Computed values

Crystal & Symmetry & Case & Theory & Calculated band gap [eV] \\
\hline
B7 N4 P3 & R3m, rhombohedral & under biaxial strain of -1.5% in the (0001) plane & PBE & 0.00 \\
Ag1 Au2 Ni1 Sn4 & P2/m, monoclinic & - & r²SCAN & 0.00 \\